LC-ωPBE-D3(BJ)/SMD//B3LYP-D4 predicts that the aqueous cleavage of the Si-Si bond of SiF-Si at a corner of a ten-atom cage cut from silicon and capped with H, as on a (111) face (a cluster model of silicon) by acid hydrolysis with H3O⁺ (associative attack at 1 molar etchant, with 3 more water molecules included explicitly) (remark: this method missed its lab check; a structure keeps a stray imaginary mode; probably too high, as the hydronium must stay beside the bond) has a relative Gibbs energy of the pre-reactive complex (25 °C, separated reactants as zero) of 36.0 kJ/mol.
r²SCAN-D4/SMD//B3LYP-D4 predicts that aqueous-phase Si-N cleavage by HF + H3PO4 in Si(NHSiH3)(OH)2-NHSiH3 (SiN cluster model) (3 additional explicit water molecules, 1 M preassociated etchant, associative pathway) (remark: this method missed its lab check) has a relative Gibbs energy of the pre-reactive complex (25 °C, separated reactants as zero) of 3.4 kJ/mol, an activation free energy ΔG‡ from the isolated reactants to TS1 at 25 °C (H transfer with formation of the Si-F bond) of 29.9 kJ/mol, a G_rel of the intermediate (adduct, 25 °C, separated reactants as reference) of -11.0 kJ/mol, a ΔG of TS2 vs. separated reactants (Si–N cleavage, 25 °C) of -3.5 kJ/mol and a free energy of the product complex with respect to the isolated reactants at 25 °C of -59.5 kJ/mol.
ωB97M-V/SMD//B3LYP-D4 gives Ge-Ge bond cleavage in Ge(OH)3-GeH3 (a cluster model of germanium) by NH2O⁻ in aqueous solution (associative attack at 1 molar etchant, with 3 more water molecules included explicitly) (remark: this method missed its lab check) a relative Gibbs energy of the pre-reactive complex (25 °C, separated reactants as zero) of -5.2 kJ/mol, a free energy of the Ge–O bond-forming transition state TS1 relative to the isolated reactants at 25 °C of 17.0 kJ/mol, a Gibbs free energy at 25 °C of adduct intermediate Int1 referenced to the infinitely separated reactants of -4.9 kJ/mol, a Gibbs free energy ΔG at 25 °C of the second transition state, in which the Ge–Ge bond breaks, referenced to infinitely separated reactants of 71.9 kJ/mol, a G(INT2) − G(separated reactants) at 25 °C (bond broken, new group on the center) of 56.5 kJ/mol and a ΔG(separated reactants → H-transfer TS3) at 25 °C of 79.0 kJ/mol.
ωB97M-V/C-PCM//B3LYP-D4 predicts that aqueous-phase scission of the gallium–phosphorus bond in Ga(OH)2(H2O)-PH2 (a molecular model for GaP) by H3PO4 (with 4 extra explicit water molecules and 1 M etchant, route where the new group first attaches to the metal) (remark: this method missed its lab check; includes the metal's uptake of water; the metal may hold too few waters) has a relative Gibbs energy of the pre-reactive complex (25 °C, separated reactants as zero) of -28.4 kJ/mol, a free energy of the Ga–O bond-forming transition state TS1 relative to the isolated reactants at 25 °C of -0.5 kJ/mol, a relative free energy ΔG of IM1 at 25 °C (bond still intact, new ligand other than water at the metal centre, separated reactants taken as zero) of -43.9 kJ/mol, a free energy of the hydrogen-transfer transition state TS2 with respect to the isolated reactants at 25 °C of 25.9 kJ/mol, a G_rel of intermediate 2 after coordination of a new non-water ligand to the metal and before bond cleavage (25 °C, reference: separated reactants) of -2.4 kJ/mol and a free energy of the product complex with respect to the isolated reactants at 25 °C of -36.9 kJ/mol.
ωB97M-V/C-PCM//B3LYP-D4 predicts that the Zr-N bond-breaking reaction in wet etching of an oxidized zirconium nitride surface (modeled as the cluster ZrF3-NH2) by aqueous HF2⁻ (with 3 extra explicit water molecules and 1 M etchant, route where the new group first attaches to the metal) (remark: this method missed its lab check; includes the metal's uptake of water; the metal may hold too few waters) has a relative Gibbs energy of the pre-reactive complex (25 °C, separated reactants as zero) of -175.4 kJ/mol, an activation free energy ΔG‡ from the isolated reactants to TS1 at 25 °C (H transfer with formation of the Zr-F bond) of -149.3 kJ/mol, a relative free energy ΔG of IM1 at 25 °C (bond still intact, new ligand other than water at the metal centre, separated reactants taken as zero) of -203.6 kJ/mol, a free energy of the second transition state (formation of the Zr–F bond) relative to the isolated reactants at 25 °C of -176.1 kJ/mol, a G_rel of intermediate 2 after coordination of a new non-water ligand to the metal and before bond cleavage (25 °C, reference: separated reactants) of -240.8 kJ/mol and a free energy at 25 °C of the third activated complex (cleavage of the Zr-N bond) with the separated reactants taken as zero of -203.5 kJ/mol.
ωB97M-V/C-PCM//B3LYP-D4 gives the aqueous cleavage of the Ga-O bond of Ga(OH)2(H2O)-OZn(OH)(H2O)2 (a cluster model of an oxide of In, Ga, Zn or Sn, such as IGZO or ITO) by acid hydrolysis with H3O⁺ (3 further explicit waters, etchant at 1 mol/L, hydrolysis) (remark: this method missed its lab check; includes the metal's uptake of water; the metal may hold too few waters; forms with a further bridge, which can be much lower, were left out) a relative Gibbs energy of the pre-reactive complex (25 °C, separated reactants as zero) of -69.9 kJ/mol, a transition-state Gibbs energy measured from the separated reactants, for formation of one Ga-O bond, breaking of another and transfer of H, 25 °C of -11.5 kJ/mol and a free energy of the product complex with respect to the isolated reactants at 25 °C of -59.9 kJ/mol.
ωB97M-V/C-PCM//B3LYP-D4 gives water-induced Cd–Se bond scission in aqueous Cd(OH)(H2O)2-SeH (a molecular model of CdSe) (extra explicit H2O: 3, medium: pure water, reaction: hydrolysis) (remark: this method missed its lab check; includes the metal's uptake of water; the metal may hold too few waters) a relative Gibbs energy of the pre-reactive complex (25 °C, separated reactants as zero) of -21.0 kJ/mol, a ΔG_TS relative to the free reactants for Cd–Se bond scission at 25 °C of 43.9 kJ/mol and a free energy of the product complex with respect to the isolated reactants at 25 °C of 37.8 kJ/mol.
ωB97M-V/SMD//B3LYP-D4 predicts that aqueous-phase Si-N cleavage by HF + HCl in Si(OH)F2-NHSiH3 (SiN cluster model) (3 additional explicit water molecules, 1 M preassociated etchant, associative pathway) (remark: this method missed its lab check) has a relative Gibbs energy of the pre-reactive complex (25 °C, separated reactants as zero) of 20.1 kJ/mol, an activation free energy ΔG‡ from the isolated reactants to TS1 at 25 °C (H transfer with formation of the Si-F bond) of 39.6 kJ/mol, a G_rel of the intermediate (adduct, 25 °C, separated reactants as reference) of -24.6 kJ/mol and a free energy of the product complex with respect to the isolated reactants at 25 °C of -53.6 kJ/mol.